Computed values

YScSi$_2$O$_7$ (C2/m) by hybrid DFT (HSE06) => calculated band gap 6.49 eV
perovskite rubidium trifluoromanganate, -1.5% isotropic strain within the (001) plane by BLYP+U => largest spin moment on one atom 4.623 μB
YSc$_2$Al$_2$N$_5$ (R3m) by DFT (r2SCAN) => volume 10.8 Å³ per atom
MnFeCo$_4$Ni$_2$ (P3m1), +1% isotropic strain within the (0001) plane by PET-OMat-S (machine-learned potential) => energy relative to the unstrained cell 2.705 meV/atom, mean in-plane stress, positive in tension 3.845 GPa